{"compound": "Cs2BaSrCl6", "space_group": "P4/m", "method": "DFT (LDA)", "CBM effective mass [mₑ]": 0.41}
{"compound": "Cu2CdSiO4", "space_group": "C2/m, #12", "method": "hybrid DFT (HSE06)", "CBM effective mass [mₑ]": 0.49}
{"compound": "ZrPtGe", "space_group": "F-43m, #216", "method": "AM05", "CBM effective mass [mₑ]": 1.10}
{"compound": "MgCd2F6", "space_group": "P-31m, #162", "method": "PBEsol+U", "CBM effective mass [mₑ]": 0.47}